First-principles data

* triclinic LiSn₂Cl₅ (P1): GW (G0W0@r²SCAN) theoretical lowest direct bandgap 4.261 eV
* tetragonal Ag₂RhCu (P4mm), cell parameters taken from Ir₂RhCu: HSE theoretical band gap Eg 0.00 eV
* rhombohedral NaAlSn₂O₆ (R3): GGA-PBEsol second-order elastic constant C33 253.5 GPa, second-order elastic constant C44 84.68 GPa, max. Γ phonon freq. (computed cell) 711.9 cm-1, νH 0.269, polycrystalline longitudinal sound velocity 6.842 km/s, vt (polycrystal) 3.849 km/s
* tetragonal La₅LiS₈ (I-4): B1WC theoretical lowest direct bandgap 2.842 eV
* orthorhombic Ga₄NAs₃ (Pmm2): OFR2 density of states N(E) averaged over approximately EF ± 0.2 eV 0.027 states/eV per atom
* SrMg2Sn2 (I4/mmm): GGA-PBEsol minimum optical phonon frequency ω_min at the Γ point (imaginary modes negative) 41.39 cm-1
* tetragonal Mo₈Pd (I4/mmm): GGA-PBEsol minimum optical phonon frequency ω_min at the Γ point (imaginary modes negative) 80.42 cm-1
* rhombohedral Lu₃S₂ (R-3m): HSE mean atomic volume 22.4 A^3/atom